[r2SCAN meta-GGA] Mg2Ni9Ga8 (space group P6/mmm): average volume per atom = 13.4 Å³/atom
[r2SCAN+rVV10] KBeBAs2 (space group I-4m2), (112) face: γ_surf = 0.26 J m⁻²